First-principles data

Cl substituting for Co at the Σ5 (310)[001] symmetric tilt grain boundary in fluorite CoSi2, one solute atom per 0.89 nm²; RPBE (remark: not checked against measurements); energy of the solute at its most stable segregation site minus that on a substitutional site in bulk CoSi₂ -0.43 eV